Computed values

aqueous speciation reaction [NbO(O2)(OH)(H2O)3] + H2O2 = [Nb(O2)2(OH)(H2O)3] + H2O, ligand, in any protonation state: peroxide / r²SCAN-D4/SMD//B3LYP-D4 with no outer waters (remark: not checked against measurements, and ωB97M-V/SMD's mean absolute error on binding constants is 8.1 log units) / common logarithm of the reaction equilibrium constant at 25 °C: 5.1
TaO(OH)3(H2O)2 + C2H5NO2 = Ta(C2H4NO2)(OH)4 + 2 H2O (aqueous), ligand, in any protonation state: acetohydroxamate / PBE0-D3(BJ)/SMD//B3LYP-D4 with no outer waters (remark: not checked against measurements, and ωB97M-V/SMD's mean absolute error on binding constants is 8.1 log units) / common logarithm of the reaction equilibrium constant at 25 °C: 9.7
aqueous ligand substitution [Sn(OH)4(H2O)2] + H⁺ + Cl⁻ → [SnCl(OH)3(H2O)2] + H2O / ωB97M-V/SMD//B3LYP-D4 with 12 explicit outer waters (remark: not checked against measurements, and ωB97M-V/SMD's mean absolute error on binding constants is 1.8 log units) / common logarithm of the reaction equilibrium constant at 25 °C: 3.7 / ΔrG° at 25 °C: -21.3 kJ/mol
formation of [WO2(C2O4)(OH)2]²⁻ from [WO4]²⁻ and C2H2O4 in aqueous solution, ligand, in any protonation state: oxalate / ωB97M-V/C-PCM//B3LYP-D4 with no outer waters (remark: not checked against measurements, and ωB97M-V/SMD's mean absolute error on binding constants is 8.1 log units) / common logarithm of the reaction equilibrium constant at 25 °C: 20.3
aqueous speciation reaction [VO(OH)3] + HF = [VOF(OH)2] + H2O / ωB97M-V/SMD//B3LYP-D4 with 12 explicit outer waters (remark: not checked against measurements, and ωB97M-V/SMD's mean absolute error on binding constants is 1.8 log units; a species often fell apart among outer waters) / common logarithm of the reaction equilibrium constant at 25 °C: 2.2 / ΔrG° at 25 °C: -12.8 kJ/mol
aqueous speciation reaction [Ru(OH)4(H2O)2] + HF = [RuF(OH)3(H2O)2] + H2O / PBE0-D3(BJ)/SMD//B3LYP-D4 with 12 explicit outer waters (remark: not checked against measurements, and ωB97M-V/SMD's mean absolute error on binding constants is 1.8 log units) / common logarithm of the reaction equilibrium constant at 25 °C: 1.3
the aqueous equilibrium [TiO(H2O)5]²⁺ + C2H4O2 ⇌ [TiO(C2H4O2)(H2O)4]²⁺ + H2O, ligand, in any protonation state: acetate / ωB97M-V/SMD//B3LYP-D4 with no outer waters (remark: not checked against measurements, and ωB97M-V/SMD's mean absolute error on binding constants is 8.1 log units) / common logarithm of the reaction equilibrium constant at 25 °C: -2.8 / ΔrG° at 25 °C: 15.9 kJ/mol
the aqueous equilibrium [WO2Cl(OH)2(H2O)]⁻ + Cl⁻ + H⁺ ⇌ [WO2Cl2(OH)(H2O)]⁻ + H2O / ωB97M-V/C-PCM//B3LYP-D4 with no outer waters and a literature proton hydration energy (remark: not checked against measurements, and ωB97M-V/SMD's mean absolute error on binding constants is 8.1 log units) / common logarithm of the reaction equilibrium constant at 25 °C: -0.5